Computed values

Task: estimate the r2SCAN+rVV10 result for the reaction MoOCl4 → MoOCl3* + Cl* at a full inhibitor layer of bis(dimethylamino)dimethylsilane (bound by SiMe2(NMe2)2 → SiC6H17N2* + ½ H2; 2.0 per nm²) on bare Mo(110) (1.54 nm² cell) (remark: not checked against measurements; a product has no bond to the surface, and might desorb; the inhibitors move aside, over an unknown barrier).
Answer: adsorbed-product state energy with respect to the isolated reactants -3.39 eV

Task: estimate the rev-vdW-DF2 result for the Langmuir–Hinshelwood step acac(a) + NH₃(a) → Hacac(a) + NH₂(a) over Ru(101̄5) (Hacac: acetylacetone (enol), acac: acetylacetonate) (remark: not checked against measurements).
Answer: surface reaction energy ΔE, each adsorbate in its own cell 0.04 eV

Task: estimate the r2SCAN on r2SCAN+rVV10 geometries result for the reaction Si-O + HF → Si-F + H-O of one molecule with one Si-O bond in regular-density glassy SiO₂ (structure created by bond switching) (scission of a representative 1.61 Å bond, with 4 O around the attacked silicon and 2 Si subtending 141° at the leaving oxygen) (remark: the same calculation in r2SCAN+rVV10 missed its lab check on reaction energies; the glass is a bond-switching model).
Answer: reaction energy ΔE referenced to the isolated molecule and the bare glass, negative if favorable 0.30 eV

Q: What does RPBE//r2SCAN+rVV10 give for the reaction Ru(EtCp)2 → C14H17Ru* + H* (by C-H scission; Ru(EtCp)2 = bis(ethylcyclopentadienyl)ruthenium) on pristine Cu(111) (simulation cell cross-section 0.88 nm²) (remark: not checked against measurements)?
A: The adsorbed-product state energy with respect to the isolated reactants is 1.76 eV.

Task: estimate the optB88-vdW//rev-vdW-DF2 result for the reaction of adsorbed TiI₄ with adsorbed AlCl₃ to give adsorbed AlCl₃I and adsorbed TiI₃ on Al-terminated γ-TiAl(110) (remark: this method puts whole depositions too far uphill; an adsorbed state has a lower form, perhaps behind a barrier).
Answer: surface reaction energy ΔE, each adsorbate in its own cell -0.79 eV

Q: What does rev-vdW-DF2 give for CH₂NH(a) → CH₂(a) + NH(a) at the Al-terminated RuAl(100) surface (remark: not checked against measurements)?
A: The surface reaction energy ΔE, each adsorbate in its own cell is 0.17 eV.

Task: estimate the rev-vdW-DF2 result for HCHO* dissociation into HCO* and H* on the Si-terminated C49-TiSi₂(021) surface (a < c < b) (remark: not checked against measurements; the surface itself rearranges).
Answer: surface reaction energy ΔE, each adsorbate in its own cell 0.42 eV

Q: What does optB88-vdW//r2SCAN+rVV10 give for the reaction MoCl5 → MoCl4* + Cl* on pristine Rh(111) (simulation cell cross-section 0.99 nm²) (remark: not checked against measurements; its electronic state is in doubt; r2SCAN+rVV10's magnetism here may be an artefact)?
A: The energy change from isolated reactants to adsorbed products, surface annealed is -4.50 eV.

Q: What does optB88-vdW//rev-vdW-DF2 give for the reaction CH3NC(CH3)NC* + O* → CH2NC(CH3)NC* + OH* on Ir(111) (remark: not checked against measurements)?
A: The surface reaction energy ΔE, each adsorbate in its own cell is -0.07 eV.

Task: estimate the RPBE//r2SCAN+rVV10 result for the reaction Hf(NEtMe)4 → Hf(NEtMe)3* + NEtMe* (dissociative adsorption) on unpassivated Si(100) p(2×2) surface with buckled dimers (periodic surface cell, 1.18 nm²) (remark: not checked against measurements; other bonds change too).
Answer: reaction energy ΔE, separated reactants → product -0.68 eV

Q: What does rev-vdW-DF2 give for CH₃N(CH₂)CH₂CH₂N(CH₃)CH₃(a) → CH₃N(CH₃)CH₂CH₂NCH₃(a) + CH₂(a), NiSi(111), Ni/Si termination (remark: not checked against measurements)?
A: The surface reaction energy ΔE, each adsorbate in its own cell is -0.89 eV.